Simulation summary

Task: estimate the PBEsol result for Sr7LaPt2 [C2] (compare: mixture).
Answer: band gap calculated with the PBEsol functional 0.00 eV

Q: What does PBEsol give for Ti7Ge2N10 [P-3m1] (compare: mixture)?
A: The band gap calculated with the PBEsol functional is 0.00 eV.